r²SCAN run on Na2H6SnSe6, atomically thin sheet finished: ionization potential = 5.64 eV
HSE06@PBE run on GeS, atomically thin sheet, +0.75% in-plane biaxial strain finished: ionization potential = 5.62 eV
PBEsol run on GeSb2Se2Te2, atomically thin sheet (remark: doubtful) finished: ionization potential = 4.87 eV
optB88-vdW run on Ge2PBr, sheet finished: ionization potential = 5.63 eV
PBE run on InGaS2 (indium gallium sulfide), atomically thin sheet, at the lattice parameters of InGaSe2 finished: ionization potential = 6.15 eV
PBE run on WSTe, atomically thin sheet (remark: doubtful) finished: ionization potential = 4.30 eV
LDA run on Sb2O2ClBr, atomically thin sheet, uniaxial strain of +1.2% in the sheet plane, transverse to the shortest primitive vector finished: ionization potential = 7.18 eV
PBE run on GeBi2Te4, atomically thin sheet, uniaxial strain of +0.8% in the sheet plane, transverse to the shortest primitive vector finished: ionization potential = 5.21 eV
revPBE run on MoO3 (molybdenum oxide), atomically thin sheet finished: ionization potential = 8.43 eV
r²SCAN run on Sb2S3, sheet finished: ionization potential = 5.75 eV
WC run on SnGeSSe, sheet finished: ionization potential = 4.66 eV
HSE06 run on InGaSSe, sheet finished: ionization potential = 6.51 eV